Computed values

Ti(NMe2)4 adsorbed on fluorinated rutile TiO2(110), with 5.2 terminal F and 5.2 bridging F per nm², coverage 0.87 per nm², reacted: its Ti on 2 F, rearranged, and in the adsorbate 1 N-N bond formed / rev-vdW-DF2//r²SCAN+rVV10 (remark: not checked against measurements; electrons probably enter the slab's conduction band, so it's sensitive to the cell and method; depends on the slab's thickness; the surface is metastable, as it has a lower form; other products may be lower) / reactive adsorption energy relative to the gas-phase molecule (negative = exothermic): -2.59 eV
silylating agent trimethylchlorosilane adsorbed on unpassivated rhenium (0001), coverage 0.95 per nm², reacted: split into SiC3H9 (on Re) and Cl (on Re), 1 Si-Cl bond opened / r²SCAN+rVV10 (remark: this method missed its lab check; other products may be lower) / reactive adsorption energy relative to the gas-phase molecule (negative = exothermic): -2.17 eV
H2O2 on GaN(0001), top Ga atoms three-quarters OH-terminated and one-quarter H2O-terminated, coverage 0.95 per nm², reacted: split into O2H (on Ga) and H (on O), 1 O-H bond opened / HSE06-D3//r²SCAN+rVV10 (remark: not checked against measurements; the slab has an unscreened polarization field; the surface is metastable, as it has a lower form; other products may be lower) / reactive adsorption energy relative to the gas-phase molecule (negative = exothermic): -0.87 eV
MoF6 adsorbed on bare monoclinic HfO2(001), coverage 0.95 per nm², reacted: split into MoF4 (on Hf and O) and 2 × F (on Hf), 2 Mo-F bonds opened / HSE06-D3//r²SCAN+rVV10 (remark: not checked against measurements; the surface is metastable, as it has a lower form; other products may be lower) / reactive adsorption energy relative to the gas-phase molecule (negative = exothermic): -5.64 eV
GeH4 adsorption on fluorinated rutile-phase SnO2(110) (4.7 F_t and 4.7 F_br per nm²), coverage 0.78 per nm², reacted: split into GeH2 (on F) and H2 (unbound), 2 Ge-H bonds opened and 1 H-H bond formed / r²SCAN+rVV10 (remark: not checked against measurements; electrons probably enter the slab's conduction band, so it's sensitive to the cell and method; depends on the slab's thickness; other products may be lower) / reactive adsorption energy relative to the gas-phase molecule (negative = exothermic): -0.41 eV
adsorbed HBr on fluorinated bixbyite-phase Y2O3(111) with an F density of 9.3 nm⁻², coverage 0.52 per nm², reacted: split into Br (on Y) and H (on O), 1 Br-H bond opened / RPBE-D3//r²SCAN+rVV10 (remark: not checked against measurements; one of several forms of this termination; other products may be lower) / reactive adsorption energy relative to the gas-phase molecule (negative = exothermic): -1.36 eV
Sn(NMe2)4 adsorbed on Si(100)-(2×1), with one F on each dimer atom, coverage 0.85 per nm², reacted: split into SnC6H18N3F (with F from the surface, unbound) and C2H6N (on Si), 1 Sn-N bond opened / r²SCAN+rVV10 (remark: not checked against measurements; other products may be lower) / reactive adsorption energy relative to the gas-phase molecule (negative = exothermic): -1.46 eV
β-Si3N4(10-10) with 4.5 NH2 and 4.5 NH per nm² and atomic N adsorbed, coverage 0.76 per nm², reacted: N2H2 (with NH2 from the surface, on Si) / RPBE-D3//r²SCAN+rVV10 (remark: not checked against measurements; other products may be lower) / reactive adsorption energy relative to the gas-phase molecule (negative = exothermic): -2.71 eV
O3 adsorbed on bare TaC(100), coverage 0.78 per nm², reacted: split into O (on Ta) and O2 (on Ta), 1 O-O bond opened / rev-vdW-DF2 (remark: the same calculation in r2SCAN+rVV10 missed its lab check; other products may be lower) / reactive adsorption energy relative to the gas-phase molecule (negative = exothermic): -7.32 eV
O3 on pristine β-Mo2N-type tetragonal W2N(001), coverage 0.68 per nm², reacted: split into 3 × O (on W), 2 O-O bonds opened / rev-vdW-DF2 (remark: the same calculation in r2SCAN+rVV10 missed its lab check; the surface is metastable, as it has a lower form; other products may be lower) / reactive adsorption energy relative to the gas-phase molecule (negative = exothermic): -12.51 eV
EtSH adsorbed on bare monoclinic ZrO2(001), coverage 0.93 per nm², reacted: split into C2H5S (on Zr) and H (on O), 1 S-H bond opened / ωB97M-V//r²SCAN+rVV10 (remark: not checked against measurements; the surface is metastable, as it has a lower form; other products may be lower) / reactive adsorption energy relative to the gas-phase molecule (negative = exothermic): -2.06 eV
MoO2Cl2 adsorbed on bare tetragonal SrTiO3(001), TiO2-ended, coverage 0.83 per nm², reacted: split into MoO2 (on O and Ti) and 2 × Cl (on Ti), 2 Mo-Cl bonds opened / rev-vdW-DF2//r²SCAN+rVV10 (remark: not checked against measurements; the real surface's reconstruction is left out; other products may be lower) / reactive adsorption energy relative to the gas-phase molecule (negative = exothermic): -2.93 eV
H2O2 adsorbed on the W(110)(2×1)-O surface with O in threefold hollows at 1/2 ML, coverage 0.88 per nm², reacted: split into 2 × OH (on W), 1 O-O bond opened / RPBE (remark: not checked against measurements; other products may be lower) / reactive adsorption energy relative to the gas-phase molecule (negative = exothermic): -4.69 eV
SiH2(NEt2)2 adsorbed on hydroxylated bixbyite In2O3(111), with 3.4 bridging OH per nm², coverage 0.56 per nm², reacted: split into SiC8H21N2 (on O) and H (on O), 1 Si-H bond opened / RPBE-D3//r²SCAN+rVV10 (remark: not checked against measurements; electrons probably enter the slab's conduction band, so it's sensitive to the cell and method; other products may be lower) / reactive adsorption energy relative to the gas-phase molecule (negative = exothermic): -2.39 eV
Ta(NtBu)(NEt2)3 adsorbed on bare Ti(0001), coverage 0.64 per nm², reacted: split into TaC16H36N4 (on Ti) and 3 × H (on Ti), 4 C-H bonds opened and 1 Ta-H bond formed / rev-vdW-DF2 (remark: the same calculation in r2SCAN+rVV10 missed its lab check; other products may be lower) / reactive adsorption energy relative to the gas-phase molecule (negative = exothermic): -6.49 eV
ZrCp(NMe2)3 adsorbed on bare θ-TaN(0001), ending in Ta, coverage 1.12 per nm², reacted: split into ZrC11H22N3 (on Ta) and H (on Ta), 4 Zr-C and 2 C-H bonds opened and 1 Zr-H bond formed / r²SCAN+rVV10 (remark: this method missed its lab check; the surface is metastable, as it has a lower form; other products may be lower) / reactive adsorption energy relative to the gas-phase molecule (negative = exothermic): -7.09 eV
Ti(OiPr)4 adsorbed on Ge(100)-(2×1), with one OH and one H on each dimer, and every OH on the same side of the row, coverage 0.39 per nm², reacted: TiC12H29O5 (with OH from the surface, on Ge) / rev-vdW-DF2//r²SCAN+rVV10 (remark: not checked against measurements; other products may be lower) / reactive adsorption energy relative to the gas-phase molecule (negative = exothermic): -1.05 eV
B2H6 on unpassivated, bare Pd(111), coverage 0.95 per nm², reacted: split into B2H5 (on Pd) and H (on Pd), 2 B-H bonds opened / RPBE (remark: the same calculation in r2SCAN+rVV10 missed its lab check; other products may be lower) / reactive adsorption energy relative to the gas-phase molecule (negative = exothermic): -0.94 eV
SiH2Cl2 adsorbed at the bare (110) facet of RuO2, coverage 0.85 per nm², reacted: split into SiHCl (on O and Ru), H (on O) and Cl (on Ru), 1 Si-H and 1 Si-Cl bonds opened / rev-vdW-DF2 (remark: the same calculation in r2SCAN+rVV10 missed its lab check; other products may be lower) / reactive adsorption energy relative to the gas-phase molecule (negative = exothermic): -3.58 eV
PH3 adsorbed on bare TiC(100), coverage 0.82 per nm², reacted: split into PH2 (on C and Ti) and H (on C), 1 P-H bond opened / r²SCAN+rVV10 (remark: this method missed its lab check; other products may be lower) / reactive adsorption energy relative to the gas-phase molecule (negative = exothermic): -1.57 eV
TaCl5 on the Ti-ended clean TiN(111) slab, coverage 1.08 per nm², reacted: split into TaCl3 (on Ti) and 2 × Cl (on Ti), 2 Ta-Cl bonds opened / rev-vdW-DF2 (remark: the same calculation in r2SCAN+rVV10 missed its lab check; other products may be lower) / reactive adsorption energy relative to the gas-phase molecule (negative = exothermic): -7.81 eV
MoCl5* on β-Ga2O3(010) fluorinated with 2.9 on-top and 8.7 bridging F per nm², coverage 0.73 per nm², reacted: split into MoFCl4 (with F from the surface, on F and Ga) and Cl (on Ga), 1 Mo-Cl bond opened / r²SCAN+rVV10 (remark: not checked against measurements; the surface is metastable, as it has a lower form; other products may be lower) / reactive adsorption energy relative to the gas-phase molecule (negative = exothermic): -2.13 eV
HBr adsorbed on bare Ru(10-10), coverage 1.09 per nm², reacted: split into Br (on Ru) and H (on Ru), 1 Br-H bond opened / vdW-DF2 (remark: the same calculation in r2SCAN+rVV10 missed its lab check; other products may be lower) / reactive adsorption energy relative to the gas-phase molecule (negative = exothermic): -2.13 eV
SiH2Cl2 on clean amorphous Al2O3, coverage 0.90 per nm², reacted: split into SiH2Cl (on O) and Cl (on Al), 1 Si-Cl bond opened / HSE06-D3//r²SCAN+rVV10 (remark: not checked against measurements; one small patch, and a learned potential made the glass; other products may be lower) / reactive adsorption energy relative to the gas-phase molecule (negative = exothermic): -2.64 eV
atomic N adsorbed on diamond(111), with one H on each top C atom, coverage 1.14 per nm², reacted: NH (with H from the surface, on C) / r²SCAN+rVV10 (remark: not checked against measurements; other products may be lower) / reactive adsorption energy relative to the gas-phase molecule (negative = exothermic): -2.82 eV
O2 adsorbed on 4H-SiC(000-1), with one H on each top C atom, coverage 1.02 per nm², reacted: O2H (with H from the surface, on C) / rev-vdW-DF2//r²SCAN+rVV10 (remark: not checked against measurements; other products may be lower) / reactive adsorption energy relative to the gas-phase molecule (negative = exothermic): -0.49 eV
Hacac(enol)/clean IrO2(110) adsorption system, coverage 0.83 per nm², reacted: split into C5H7O2 (on Ir) and H (on O), 1 C-H bond opened / vdW-DF2 (remark: the same calculation in r2SCAN+rVV10 missed its lab check; the thin slab distorts; other products may be lower) / reactive adsorption energy relative to the gas-phase molecule (negative = exothermic): -3.00 eV
O3 adsorbed on Pt(111), with a quarter layer of O in fcc hollows (2×2), coverage 0.94 per nm², reacted: split into O2 (on Pt) and O (on Pt), 1 O-O bond opened / vdW-DF2 (remark: not checked against measurements; other products may be lower) / reactive adsorption energy relative to the gas-phase molecule (negative = exothermic): -2.50 eV
AlEt3 adsorbed on hydroxylated wurtzite ZnO(0001), with 5.6 bridging OH per nm², coverage 0.92 per nm², reacted: split into AlC4H10 (on O) and C2H5 (on Zn), 1 Al-C bond opened / r²SCAN+rVV10 (remark: not checked against measurements; the slab has an unscreened polarization field; counts from the monomer, though the vapour can be largely dimers; other products may be lower) / reactive adsorption energy relative to the gas-phase molecule (negative = exothermic): -3.62 eV
CoCp(CO)2 adsorbed on a free monolayer of MoS2, with one top S in 16 missing, coverage 0.72 per nm², reacted: split into CoC6H5O (unbound) and CO (on Mo), 1 Co-C bond opened and 1 Co-O bond formed / r²SCAN+rVV10 (remark: not checked against measurements; other products may be lower) / reactive adsorption energy relative to the gas-phase molecule (negative = exothermic): -1.03 eV